barium tungsten oxide Ba2WO4 [I4/mmm] / PBEsol / bulk modulus: 140 GPa
copper gallium sulfide CuGa2S4 [I-4] / MACE-MPA-0 (machine-learned potential) / bulk modulus: 38 GPa
indium gallium aluminum nitride InGaAl4N6 [Cm] / PET-OMat-S (machine-learned potential) / bulk modulus: 172 GPa
hafnium titanium sulfide HfTiS4 [Imma] / PBEsol / bulk modulus: 49 GPa